Calculated properties

Calculations on the N–Na complex (N(O)–Na(Mg)) in B1 MgO (charge 0, spin 1, about C2v symmetry, nucleus: Mg with 5 O at 2.02 to 2.12 Å and 1 N at 2.22 Å, 2.22 Å from the atom with the most spin, mean of 4 alike) with PBEsol on HSE06 geometries (remark: the isotropic part lacks core polarization) yield a ²⁵Mg Fermi contact term a_iso of 1.69 MHz and a b(²⁵Mg) = (A∥ − a)/2 of -0.41 MHz. With HISS, we obtain for an As dangling bond (backed by two Ga and one As) near the interface of Al2O3 on As-terminated GaAs(001) (1.2 Å into the GaAs from interface 1, the upper As-terminated (001) face of GaAs against Al2O3, total charge 0, reaction: As• + HF → As-F + H) (remark: one path at one site in one model; the dangling bond's spin starts on another atom; the released atom ends up bonded, not free; an end point may not be fully relaxed; more than one step, with one saddle converged; the path dips below its end; not checked against measurements) a reverse activation energy of 1.14 eV. Calculations on the band of the O-H stretch of hydrogen-bonded OH bonded to Hf and Si (one mode per cell) at the reacting site before the step O-HfI3* + H2O → O-HfI2(OH)* + HI (earlier: HfI4 binds at O-H and loses I as HI) on alpha-cristobalite SiO2 (101) surface carrying 4.9 × 10¹⁴ single silanols/cm² (in-plane cell area of 1.6 nm²) with rev-vdW-DF2 (remark: not checked against measurements) yield a per-cell infrared absorption intensity for light polarized normal to the surface of 1.1 km/mol. With HSE06 hybrid DFT, we obtain for the Zr–O complex (Zr(Hf)–O(i)) in m-HfO2 (charge -1, spin 1/2, about C1 symmetry, nucleus: O with 2 O at 2.03 to 2.31 Å, 2 Hf at 2.10 to 2.18 Å and 1 Zr at 2.35 Å, part of the defect and with the most spin) (remark: this charge is never the stable one) a spin-up minus spin-down p occupation in the atom's PAW sphere of 0.512 electrons. With optB88-vdW//rev-vdW-DF2, we obtain for the reaction Ti(CH2)(CH3)Cp2* → Ti(CH3)Cp2* + CH2* on Si-terminated C49-TiSi2(021) (axes a < c < b) (remark: the same calculation in rev-vdW-DF2 missed its lab check) an activation barrier relative to the adsorbed reactant of 0.78 eV. With ωB97X-D3(BJ), we obtain for an intermediate of the gas-phase reaction Ru(C2H5)Cp(CO)2 + C6H5OH → Ru(OC6H5)Cp(CO)2 + C2H6 (singlet, in which the incoming O or N is bound to a CO's carbon; second reactant: a molecular model of a phenolic hydroxyl; surface modeled: an oxidised carbon mask, or a resist) a Ru-C bond length (bond that breaks during the reaction) of 2.60 angstrom, a Mayer bond order of the Ru–C bond broken in the reaction of 0.23, a H-O bond length (bond that breaks during the reaction) of 2.36 angstrom, a Mayer bond order of the H–O bond broken in the reaction of 0.00, a Ru-O bond distance (bond that forms during the reaction) of 2.89 angstrom and a Mayer bond order of the Ru–O bond formed in the reaction of 0.00. With r2SCAN meta-GGA, we obtain for an O atom (bonded to 2 In and 1 Zn; 3.76 Å from the defect) at two interstitial H from a split H2 (charge 0; as one H on metal and a hydroxyl; the metals nearest to either H are In at 1.9 Å, Zn at 2.4 Å, Zn at 2.4 Å, Zn at 2.5 Å and Zn at 2.5 Å) in amorphous In-Ga-Zn oxide (In:Ga:Zn = 2:1:2) (remark: such values missed their lab check; a learned potential made the glass) an electric quadrupole coupling constant C_Q of the O-17 nucleus of 4.95 MHz and an electric field gradient asymmetry parameter of 0.48. With r2SCAN meta-GGA, we obtain for a Zn atom (bonded to 4 O; 3.41 Å from the defect) at an O vacancy with one H 3.0 Å away (charge -1; as H on metal; the missing O was bonded to 2 Ga and 2 Zn; the metals nearest to the vacant site are Ga at 1.1 Å, Ga at 1.7 Å, Zn at 2.5 Å, Ga at 3.2 Å and Zn at 3.4 Å) in amorphous oxide of Ga and Zn in the atomic ratio 2:1 (remark: such values missed their lab check; a learned potential made the glass; metals trap two of the electrons; includes a lasting rearrangement of the glass) a C_Q(⁶⁷Zn) of -29.9 MHz and an electric field gradient asymmetry parameter of 0.36. Calculations on Mn on Ga's site next to a vacancy of Ga in wurtzite GaN (P63mc) (in its lowest form at each charge) with r2SCAN meta-GGA (remark: the spin is unsure; not checked against measurements) yield a lowest principal value of the force dipole tensor at defect charge q = 0 (positive when it dilates the crystal) of -2.0 eV, an intermediate principal elastic dipole component, charge 0 (sign convention: positive = expansive) of 4.0 eV and an elastic dipole tensor, max. principal value (q = 0, > 0 for expansion) of 4.4 eV. With r2SCAN+rVV10//rev-vdW-DF2, we obtain for the reaction Al(CH3)2Cl* → Al(CH3)Cl* + CH3* on Al-terminated θ-CuAl2(001) precovered with 3.8 (Cp) per nm² (in-plane cell area 1.83 nm²) (remark: the same calculation in rev-vdW-DF2 missed its lab check on clean surfaces' barriers; the surface itself rearranges; an adsorbed state may be short-lived; the barrier may be far too high, as the path may not begin at the reactant's lowest pose; the layer rearranges into a higher form than its reference, and a lower one may exist; the search may have missed a lower arrangement of the layer) an activation barrier relative to the adsorbed reactant of 1.65 eV. Calculations on InMe3 adsorbed on InP(100)-(2×2), ending in P dimers with one H each (0.72 intact molecules per nm²) with r2SCAN+rVV10 (remark: at best metastable, as a reacted form is lower in r2SCAN+rVV10) yield a net charge of the adsorbed species by Bader partitioning of -0.12 e and an adsorption-induced change in vacuum level, ΔE_vac of 0.25 eV. Calculations on C on Si's site next to Pt on Si's site in diamond cubic Si (Fd-3m) (net spin 0 μB at charge 0 and 1 μB at charge -1) with r2SCAN meta-GGA (remark: such values missed their lab check) yield a Franck–Condon energy EFC in final charge state 0, from the ground-state geometry of initial charge state -1 of 0.09 eV, a Huang-Rhys parameter for charge state 0, from the relaxed geometry of charge state -1 of 4.0, an accepting-mode phonon energy ħΩ for charge state 0, along the 0/-1 configuration coordinate of 22 meV, a Franck–Condon energy EFC in final charge state -1, from the ground-state geometry of initial charge state 0 of 0.06 eV, a Huang-Rhys parameter for charge state -1, from the relaxed geometry of charge state 0 of 3.1 and an accepting-mode phonon energy ħΩ for charge state -1, along the 0/-1 configuration coordinate of 21 meV. Calculations on an ordered monolayer of the amine C8H19N (R-NH2 → RNH2*, R = octyl) on bare SnO2(110) in the rutile structure with BEEF-vdW on rev-vdW-DF2 geometries (remark: this kind of calculation missed its lab check; sensitive to the slab's thickness; at one density or more, not every molecule is bonded to the surface) yield a grafting density giving the lowest per-molecule energy (of 2.33, 3.11 and 4.66) of 2.33 molecules/nm². With r2SCAN meta-GGA, we obtain for an O atom (bonded to 3 In and 1 Ga; 2.52 Å from the defect) at an O vacancy with one H 2.1 Å away (charge -1; as H on metal; the missing O was bonded to 2 In, 1 Ga and 1 Zn; the metals nearest to the vacant site are In at 1.3 Å, In at 2.1 Å, Ga at 2.3 Å, Zn at 2.7 Å and Ga at 3.4 Å) in melt-quenched amorphous InGaZnO4 (quench rate 3 K/ps) (remark: not checked against measurements; a learned potential made the glass; metals trap two of the electrons, and in HSE06 such forms are almost never as stable as charge +1; without the cell's charged background, about 0.2 eV higher per unit of positive charge; with the core hole its sign may differ) an initial-state ΔBE(O 1s) vs. the O mean in the defect-free film of 0.71 eV and an O 1s binding energy shift in the initial-state approximation, relative to the same atom without the defect of 0.30 eV. Calculations on one impact of a neutral 25 eV Ar atom on β-phase Si3N4(0001) with Si–H at 6.0 per nm² and NH at 6.0 per nm² (normal incidence, aimed 0.1 Å from the highest Si atom, on a line passing 0.90 Å from an H 1.0 Å above the top and 0.10 Å from an Si 0.1 Å below the top, slab at 0 K, depths below the host's highest atom, negative above it) with r2SCAN molecular dynamics (remark: one trajectory, not a mean) yield an Ek(projectile) at t = 1.2 fs of 25.00 eV, an Ek(projectile) at t = 7.1 fs of 24.83 eV, an Ek(projectile) at t = 13 fs of 23.68 eV, an Ek(projectile) at t = 18.9 fs of 20.53 eV, an Ek(projectile) at t = 26.3 fs of 9.71 eV and an Ek(projectile) at t = 28.4 fs of 5.15 eV. Calculations on CoF* → Co* + F* on CoSi2(110) (Co/Si termination) with RPBE//rev-vdW-DF2 (remark: this method puts whole depositions too far uphill) yield a reaction energy E_rxn, non-interacting separate adsorbates of -2.09 eV. Calculations on the reactant complex of the gas-phase abstraction Ga(C2H5)3 + Br → Ga(CH3CH)(C2H5)2 + HBr (doublet) with ωB97M-V//ωB97X-D3(BJ) (remark: not checked against measurements) yield a ΔH(298 K) relative to separated reactants of -144.0 kJ mol⁻¹. Calculations on HCHO(ad) → HCO(ad) + H(ad) on EtCp/Mo(110) (EtCp precoverage 2.3 × 10¹⁴ cm⁻²) (in-plane cell area 1.75 nm²) with r2SCAN+rVV10//rev-vdW-DF2 (remark: the same calculation in rev-vdW-DF2 missed its lab check on clean surfaces' barriers) yield an activation barrier relative to the adsorbed reactant of 0.72 eV and a reverse activation energy relative to the separately adsorbed products of 1.08 eV. Calculations on polar orthorhombic (Pca21) HfO2 with Gd on 6.25% of the cation sites and compensating vacancies on 1.56% of the O sites (clamped to the polar phase's (001) plane at +1% biaxial strain, in its own lowest orientation, one quasi-random Hf30Gd2O63 cell) with HSE06 on r2SCAN+rVV10 geometries (remark: not checked against measurements) yield a total energy relative to the ferroelectric orthorhombic (Pca2_1) film of -2.7 meV per formula unit. Calculations on V_As near the Al2O3/As-terminated In0.5Ga0.5As(001) interface (distance into In0.5Ga0.5As from interface 1 of 9.7 Å, interface 1 being the upper (001) face of In0.5Ga0.5As with As termination, against Al2O3, neighbours 2 Ga + 2 In) with HISS (remark: one site in one model; the defect moves or rebonds away from this site; not converged with the cell's size; the same calculation in HSE06 missed its lab check) yield an effective U for charge state -2 of -0.37 eV. Calculations on Sb diffusion by exchange with a vacancy in RhSi (Pnma, No. 62) (at a Si lattice site with a paired Si vacancy, cell axes ordered b < a < c) with r2SCAN meta-GGA (remark: not checked against measurements; activation energies built on it missed their lab check) yield a migration energy along [010] of 1.54 eV, an Em (3D), upper bound of 2.89 eV and an E_saddle,max (solute hops) − E_min (solute–vacancy pair) of 1.54 eV. Calculations on the WOCl3(OH2) + Cl⁺ + 2e⁻ channel in the electron ionization of gas-phase WOCl4(OH2) with CCSD(T)//ωB97X-D3(BJ) (remark: not checked against measurements; some of this molecule's thresholds have a large triples correction) yield a thermochemical onset at 0 K of 15.46 eV. Calculations on the reactant adduct in the vapor-phase protolysis step AlCl3 + PH3 → Al(PH2)Cl2 + HCl (multiplicity = 1) with ωB97X-D3(BJ) yield a H-Cl bond distance (bond that forms during the reaction) of 3.89 angstrom and a Mayer bond order of the H–Cl bond formed in the reaction of 0.00. Calculations on the Zn–vacancy complex (Zn(Ga)–V(O)) in β-Ga2O3 (C2/m, No. 12) (charge 0, spin 1/2, on the O site with 3 Ga at a mean 1.91 Å and the Ga site with 6 O at a mean 2.00 Å, about C1 symmetry, nucleus: Zn with 5 O at 1.96 to 2.16 Å, part of the defect, 3.38 Å from the atom with the most spin) with r2SCAN on HSE06 geometries (remark: this charge is never the stable one) yield a zinc-67 nuclear quadrupole coupling constant (NQCC) of 28.8 MHz and an integrated spin magnetization in the atom's Voronoi volume of 0.059 electrons.